Compound & System & Method & Remark & ΔBE(C 1s) vs. C bonded to 3 H and Ga in GaMe3(g) (adsorbate-free surface work function added) [eV] & Initial-state part of the C 1s shift (relative to C bonded to 3 H and Ga in gaseous GaMe3, after adding the adsorbate-free surface's work function) [eV] & Final-state (screening) part of the C 1s shift (relative to C bonded to 3 H and Ga in gaseous GaMe3, after adding the adsorbate-free surface's work function) [eV] \\
\hline
adsorbate-free Ta (110) facet & C atom (in CH3; bonded to 3 H, and to 3 Ta of the surface; one of 2 alike) of reacted GaMe3 (split into CH3Ga (on Ta) and 2 × CH3 (on Ta)), adsorbed at a surface density of 0.81 × 10¹⁴ per cm² & r2SCAN ΔSCF on r2SCAN+rVV10 geometries & not checked against measurements; other products may be lower & -0.42 & 2.55 & -2.97 \\